At the PET-MAD-S 1.6 (machine-learned potential) level, PbSe2 (I4/mcm) shows a cell volume per atom of 27.4 Å3/atom.